ZrSnS2Te2 (space group P3m1), Sb substituting for Sn (next to 6 Te), 1 in 8
functional: r2SCAN+rVV10
ΔE_sub: 0.4 eV

L12 Pt3In (space group Pm-3m), Al-on-Pt substitution, 1 in 24
functional: HSE
ΔE_sub: -2.1 eV

Ti6NO (space group R-3), F substituting for O, 1 in 4
functional: r²SCAN
ΔE_sub: 2.1 eV

LiNbO2 (lithium niobite) (space group R3m), Mo-on-Nb substitution, 1 in 13
functional: GGA-PBEsol
ΔE_sub: 3.0 eV

MgZr12Al3 (space group P4/mmm), Ni substituting for Al (site 2 of 2), 1 in 6
functional: r²SCAN
ΔE_sub: 1.6 eV

Pt2In3 (space group P-3m1), Ga-on-Pt substitution, 1 in 12
functional: rMS-RPBEl
remark: doubtful: it includes the strain energy of another functional's geometry
ΔE_sub: 1.8 eV

α-Ta2C (space group P-3m1), Rh substituting for Ta, 1 in 18
functional: DFT-LDA
remark: doubtful: it includes the strain energy of another functional's geometry
ΔE_sub: 1.7 eV

delafossite silver aluminium oxide (space group R-3m), P-on-Al substitution, 1 in 7
functional: r²SCAN
ΔE_sub: 5.4 eV

orthorhombic magnesium germanium nitride, Bi-on-Mg substitution, 1 in 8
functional: MACE-MPA-0 (machine-learned potential)
ΔE_sub: 4.0 eV

Cr23C6-type Co23B6, Ge-on-Co substitution (next to 3 B), 1 in 23
functional: r2SCAN+rVV10
remark: doubtful: it includes the strain energy of another functional's geometry
ΔE_sub: 1.1 eV

SnS2 (space group I41/amd), Ge substituting for S, 1 in 16
functional: r²SCAN
remark: doubtful
ΔE_sub: 2.9 eV

Nb3Au2 (space group I4/mmm), Pt-on-Au substitution, 1 in 10
functional: rev-vdW-DF2
remark: doubtful: it includes the strain energy of another functional's geometry
ΔE_sub: -0.6 eV

Sn3Ge3Si2 (space group Pmm2), Mn-on-Si substitution (next to 2 Ge and 2 Sn), 1 in 8
functional: DFT-LDA
remark: doubtful: it includes the strain energy of another functional's geometry
ΔE_sub: 1.8 eV

Nb3CN2 (space group P21), As-on-N substitution (site 1 of 2), 1 in 8
functional: HSE
ΔE_sub: 4.8 eV

brownmillerite-type C2A, Ta-on-Al substitution (4-fold site), 1 in 8
functional: BEEF-vdW
remark: doubtful: it includes the strain energy of another functional's geometry
ΔE_sub: 4.0 eV

BaPtZn (space group P63/mmc), La-on-Ba substitution, 1 in 8
functional: r²SCAN
ΔE_sub: -0.3 eV

PdNiGe (space group P4/nmm), Mg-on-Pd substitution, 1 in 8
functional: r2SCAN+rVV10
ΔE_sub: 1.2 eV

BaW2O6 (space group C2/m), Nb-on-W substitution, 1 in 8
functional: GGA-PBEsol
ΔE_sub: -1.8 eV

BaCu3O4 (space group Cmmm), Ge-on-Cu substitution (site 2 of 2), 1 in 12
functional: r²SCAN
ΔE_sub: -0.1 eV

PbCdSn2Se4 (space group P2/m), I-on-Se substitution (next to 1 Cd, 2 Pb and 3 Sn), 1 in 16
functional: r²SCAN
remark: doubtful: the cells may differ in a second way, such as a distortion that only some of them made, so their differences needn't come from the stated change
ΔE_sub: 0.7 eV

6R-tantalum(IV) selenide, Si-on-Se substitution (site 3 of 4), 1 in 16
functional: rVV10
ΔE_sub: 2.4 eV

Mg12In3Ga (space group P4/mmm), Au-on-Mg substitution (site 4 of 5), 1 in 48
functional: GGA-PBEsol
ΔE_sub: -0.8 eV

Co3Pd2CuSe8 (space group R3m), Bi-on-Pd substitution (4-fold site), 1 in 4
functional: MACE-MPA-0 (machine-learned potential)
ΔE_sub: 0.9 eV

beta-Mn-type Mo3Al2C, Cd-on-Mo substitution, 1 in 12
functional: WC
remark: doubtful: it includes the strain energy of another functional's geometry
ΔE_sub: 2.0 eV

ZrNi4In (space group F-43m), Pd-on-Ni substitution, 1 in 16
functional: HSE
remark: doubtful: it includes the strain energy of another functional's geometry
ΔE_sub: -0.4 eV

4H-Ge (space group P63/mmc), Cl substituting for Ge (site 2 of 2), 1 in 72
functional: GGA-PBEsol
remark: doubtful
ΔE_sub: 1.4 eV

AlSb (aluminium antimonide), Na-on-Al substitution, 1 in 16
functional: DFT-LDA
ΔE_sub: 1.7 eV

Nb3S4 (space group P63/m), Pd-on-Nb substitution, 1 in 12
functional: MACE-MPA-0 (machine-learned potential)
ΔE_sub: 2.3 eV

TiRu4Al3 (space group I4/mmm), Pt-on-Ru substitution, 1 in 16
functional: optB88-vdW
remark: doubtful: it includes the strain energy of another functional's geometry
ΔE_sub: -1.3 eV

ScSbSe3, Ge substituting for Sb in a sheet, 1 in 4
functional: SevenNet-l3i5 (machine-learned potential)
ΔE_sub: 0.1 eV

Ba2Au3CuAs4 (space group C222), Ge-on-As substitution (site 3 of 3), 1 in 12
functional: r²SCAN
ΔE_sub: 0.4 eV

CN (space group Pnnm), Ni-on-N substitution, 1 in 24
functional: DFT-LDA
remark: doubtful: it includes the strain energy of another functional's geometry
ΔE_sub: 4.9 eV